crystal & system & theory & remark & initial-state O 1s binding-energy shift caused by the defect (one atom 3.8 Å from the defect's centre) [eV] & initial-state Si 2p binding-energy shift caused by the defect (mean over 2 atoms 3.9 Å from the defect's centre) [eV] \\
\hline
SiO2 on 4H-SiC(11-20) & O vacancy (charge 0; 3.1 Å into the amorphous SiO2 from the interface; nearest its centre are Si at 1.1 Å, Si at 1.5 Å and O at 1.8 Å) in a stack & PBEsol on HSE06 geometries & atoms' shifts narrowly missed their lab check; one small model of the interface & -0.11 & 0.04 \\